Crystal; System; Method; Remark; Result
HfO₂ + 3.12 at.% Ba (cation basis), orthorhombic Pbca, antipolar, with 1.56% of O sites empty to balance the dopant charge; relaxed lattice parameters and positions (zero stress), one Hf₃₁BaO₆₃ SQS, no configurational averaging; HSE06 on r2SCAN+rVV10 geometries; not checked against measurements; calculated VBM–CBM gap (counting any defect levels) 5.84 eV
H atom transfer from adsorbed CH₂NH₂ to the Si-terminated TaSi₂(10-12) surface, leaving CH₂NH*; -; RPBE//rev-vdW-DF2; "not checked against measurements; the surface itself rearranges"; ΔE_rxn (species adsorbed separately) 0.10 eV